First-principles data

compound; symmetry; method; calculated band gap [eV]
BaCu2B2; I4/mmm; DFT (PBEsol); 0.0
PdGa2 intermetallic; I4/mcm; HSE12s; 0.0